First-principles data

| crystal | symmetry | system | method | remark | result |
|---|---|---|---|---|---|
| Si | Fd-3m | Ta on Si's site at the 90° Shockley partial, Burgers vector 1/6⟨112⟩, line along ⟨110⟩, glide plane (111), core structure: glide set, with the single-period reconstruction, one defect per 15.4 Å of line | DFT-r2SCAN | - | Ta nearest-neighbour distance at the dislocation core (q = 0) 2.53 Å; Loewdin partial charge of the tantalum atom at the dislocation core, for overall defect charge 0 0.36 e; Hirshfeld-projected atomic moment of tantalum at the dislocation core for defect charge 0 0.40 μB; distance r from the core center, most stable site, charge state 0 0.9 Å; excess Voronoi cell volume in the defect-free core at its preferred segregation site (charge state 0) -1.2 % |
| extra tantalum atom in fluorosilicate glass (SiOF) with F content of 7% | - | charge +3, mean over cells' lowest sites | DFT-r2SCAN | this method missed its lab check; the glass is a bond-switching model | shortest Ta–X distance (X = any atom) 1.93 Å |